- In3PdSr4 (space group Pmm2): r2SCAN (remark: metallic, and in good metals electrons carry most of the heat) ratio of bulk modulus to shear modulus 1.99, longitudinal elastic wave velocity (vl) 3.18 km s⁻¹, transverse sound velocity 1.74 km s⁻¹, average sound velocity 1.94 km s⁻¹, Debye temperature 178 K, minimum lattice thermal conductivity κ_min 0.35 W/m-K